| crystal | symmetry | method | remark | result |
|---|---|---|---|---|
| Dy₂SiO₄Se | Pbcm | HSE06 | 4f levels left out | calculated least direct gap 3.72 eV |
| MnZn₃ | P6₃/mmc | r2SCAN | - | width of hyperbolic range 0.00 eV; mean interband ε2 from 800 to 2500 nm 22 |
| PbCeCuS₄ | P2₁/m | HSE06 | - | calculated band gap 0.00 eV |
| Rb2Ag2MgCl6 | R-3m | r2SCAN + SOC | - | valence spin splitting 0.00 meV; valence spin splitting coefficient α 0.00 eV Å; conduction spin splitting 0.00 meV; conduction spin splitting coefficient α 0.00 eV Å |
| Co4As3P | Pm | r2SCAN | - | volume 12.7 Å³/atom |
| discandium carbide | P-3m1 | r2SCAN | - | states at the Fermi level 0.45 per eV per atom |
| La₂ScPt₂ | P4/mbm | r2SCAN | - | formation energy -1.02 eV/atom |
| BiSc5Se4 | Immm | r2SCAN | - | interband ε2 (3 eV) 6.6; interband ε2 (5 eV) 8.0 |
| La(OH)S | P2₁/m | r2SCAN | - | electron effective mass 1.50 m_e |
| Na2AgRhBr6 | R3 | r2SCAN+rVV10 | - | volume 25.9 Å³/atom |
| Zn₁₁In | I4₁/amd | r2SCAN | - | states at the Fermi level 0.23 per eV per atom |
| MgCoSi₂O₆ | C2/c | r2SCAN+U | - | hole mass (along c) 5.2 m_e; hole mass (along b) 43 m_e |